Simulation summary

r2SCAN+rVV10 gives CsRb2PbBr5 (Immm) an electron occupation of the 6p subshell per lead atom of 1.5, an electron occupation of the 4p subshell per bromine atom of 5.6 and a bromine 4p band centre (filled states only, valence band top at zero) of -1.84 eV.
r2SCAN+rVV10 gives C2H8ONI (No. 2) an electron occupation of the 2p subshell per carbon atom of 2.8, a carbon 2p band centre (filled states only, valence band top at zero) of -6.00 eV, an electron occupation of the 1s subshell per hydrogen atom of 0.6, a hydrogen 1s band centre (filled states only, valence band top at zero) of -6.67 eV, an electron occupation of the 2p subshell per oxygen atom of 4.8 and an oxygen 2p band centre (filled states only, valence band top at zero) of -4.49 eV.
r2SCAN+rVV10 predicts that the lanthanum platinum antimonide La6PtSb2 (No. 189) has an electron occupation of the 5s subshell per antimony atom of 1.5, a centre of gravity of the occupied Sb 5s states with respect to the Fermi energy of -9.22 eV, an electron occupation of the 5p subshell per antimony atom of 3.6 and a centre of gravity of the occupied Sb 5p states with respect to the Fermi energy of -2.55 eV.
DFT-r2SCAN predicts that inverse perovskite Ti3InN has an electron occupation of the 2p subshell per nitrogen atom of 4.2 and a centre of gravity of the occupied N 2p states with respect to the Fermi energy of -5.44 eV.
DFT-r2SCAN predicts that Sc4FeGe8 (Pmm2) has an electron occupation of the 3d subshell per scandium atom of 1.9, a centre of gravity of the occupied Sc 3d states with respect to the Fermi energy of -2.06 eV, an electron occupation of the 3d subshell per iron atom of 7.0, a centre of gravity of the occupied Fe 3d states with respect to the Fermi energy of -2.30 eV, an electron occupation of the 4s subshell per germanium atom of 1.4 and a centre of gravity of the occupied Ge 4s states with respect to the Fermi energy of -8.63 eV.
DFT-r2SCAN gives ε-tetramanganese nitride an electron occupation of the 3d subshell per manganese atom of 5.6, a centre of gravity of the occupied Mn 3d states with respect to the Fermi energy of -3.50 eV, an electron occupation of the 2p subshell per nitrogen atom of 4.4 and a centre of gravity of the occupied N 2p states with respect to the Fermi energy of -6.46 eV.
r2SCAN+rVV10 predicts that the strontium cerium copper telluride SrCeCuTe3 (No. 63) has an electron occupation of the 5d subshell per cerium atom of 1.9, an electron occupation of the 4f subshell per cerium atom of 1.3, a cerium 4f band centre (filled states only, valence band top at zero) of -0.15 eV, an electron occupation of the 3d subshell per copper atom of 9.8, a copper 3d band centre (filled states only, valence band top at zero) of -2.39 eV and an electron occupation of the 5s subshell per tellurium atom of 1.7.
r2SCAN+rVV10 gives AuGe5Te4 (Cm) an electron occupation of the 5s subshell per tellurium atom of 1.8, a centre of gravity of the occupied Te 5s states with respect to the Fermi energy of -11.67 eV, an electron occupation of the 5p subshell per tellurium atom of 4.0 and a centre of gravity of the occupied Te 5p states with respect to the Fermi energy of -3.45 eV.